Calculated properties

Interstitial O in baddeleyite-type TiO2 [P21/c] was studied in DD-RSH-CAM, where its ε(+1/+2) − Ev equals 1.23 eV, its Ec − ε(+1/+2) equals 3.23 eV, its ε(0/+1) − Ev equals 1.66 eV, its Ec − ε(0/+1) equals 2.81 eV, its ε(−2/0) − Ev equals 2.72 eV and its Ec − ε(−2/0) equals 1.75 eV.